Simulation summary

DFT-PBEsol predicts that the band of the bend of OH bonded to Si (mixed with the Si-O stretch of OH bonded to Si; 3 modes per cell) at the reacting site after the step O-H* + O-HfCl3* → (O)2HfCl2* + HCl (earlier: HfCl4 binds at O-H and loses Cl as HCl) on amorphous SiO2 with 4.1 OH per nm² (1.5 nm² cell) (remark: not checked against measurements; one small patch, and a learned potential made the glass; the product may have lower forms; less sure, as it couples to atoms that were held; rough, from few k-points) has an in-plane IR intensity per cell (x + y) of 1300 km/mol. HSE06 on r2SCAN geometries predicts that an O atom (bonded to 1 In and 2 Ga; 3.85 Å from the defect) at an O vacancy (charge 0; the missing O was bonded to 2 Ga and 2 Zn; nearest metals Ga at 1.5 Å, Ga at 1.6 Å, Zn at 2.5 Å, Zn at 3.3 Å and Zn at 3.6 Å) in a-InGaZnO4 (low density, 5.24 g/cc) (remark: such values missed their lab check; a learned potential made the glass) has a NQCC C_Q for ¹⁷O of 5.08 MHz.